Computed values

- S substituting for Si at the (114)[1-10] symmetric tilt grain boundary in C11b WSi2, substituting on the most compressed Si site, one solute atom per 0.82 nm²: r2SCAN (remark: not checked against measurements) ΔE_seg from a substitutional site in bulk WSi₂ (negative = attractive) -0.48 eV
- Co substituting for W at the coincidence interface of tetragonal WSi2(110) with Si-terminated 3C-SiC(111), one solute atom per 0.71 nm², matched at 4:9 surface cells, rotated by 0.2°, SiC strained by -1.7% and -2.5%: RPBE (remark: not checked against measurements; an idealized interface, with no sites tried inside the SiC) minimum segregation energy over all sites, relative to a substitutional site in bulk WSi₂ (negative if bound) -1.68 eV